[PET-OMAD-S (machine-learned potential)] monoclinic C2 Cd1 Se2 [Pc]: mean atomic volume = 16.8 Å^3/atom
[PBE+D3] hexagonal Mg1 O3 Zn2 [P63mc]: mean atomic volume = 12.1 Å^3/atom
[DFT-LDA] orthorhombic Mg2 Se1 Te4 Zn3 [Imm2]: mean atomic volume = 27.9 Å^3/atom
[DFT (PBE)] tetragonal ordered InSb0.5As0.5 [P-4m2]: mean atomic volume = 33.0 Å^3/atom